DFT results

crystal	space group	system	theory	remark	calculated band gap [eV]	experiment
CaPbO2S	P4mm	-	LAK	-	0.00	-
In3AlS6	Cm	on the lattice of In3AlSe6	HSE06+D3(BJ)	-	1.81	-
PbCdSn2Se4	P2/m	+1.5% uniaxial strain along [100], other dimensions held	HSE06	-	0.00	-
AuB	P-3m1	same cell size and shape as PtB	HSE06	-	0.00	-
CaPbTeBr2	P2/m	-	HSE06	-	2.62	-
Eu4Pt	P2/m	-	HSE06	-	0.00	-
GaAl3As4	P-3m1	-	HSE12s	-	0.00	Ga0.25Al0.75As (alloy, F-43m): band gap 2.0 eV (300 K, indirect, Schottky barrier photoresponse)
CdHg3Te4	P-43m	-	TPSS	-	0.00	-
CaY2SnO6	R3	under biaxial strain of +4.5% in the (10-10) plane	HSE06	-	4.94	-
Cu2GaAlS4	I-4	-	RS-DDH	-	2.62	-
Ti3GaC	Cmcm	ε = -2.4% along [001], all other strain components zero	r2SCAN-L	-	0.00	-
HfVW2	Cmmm	same cell size and shape as NbVW2	r2SCAN+rVV10	-	0.00	-
In2TlAl2Sb5	Imm2	at 3 GPa	HSE06	-	0.82	-
GeInSbSe	P3m1	same cell size and shape as GeGaSbSe	LDA (VWN)	doubtful: the gap is so narrow that the bands may be crossed or inverted	0.06	-
Mg2Zn2S3Te	P3m1	-	r2SCAN0	-	2.09	-
NaSc2BiO6	R3	-	HISS	-	3.94	-